First-principles data

[PET-OMat-S+D3(BJ) (machine-learned potential)] Ga2AlInTe2S2 (Cm, no. 8): average volume per atom = 27 Å³ per atom
[DFT (PBEsol)] Ni2AgCuIn8 (P422): average volume per atom = 19 Å³ per atom
[MACE-MPA-0 (machine-learned potential)] Mo2Ir3Pt3 (Pm, no. 6): average volume per atom = 15 Å³ per atom
[MACE-MPA-0 (machine-learned potential)] In4Bi3Sb (I4mm, no. 107): average volume per atom = 32 Å³ per atom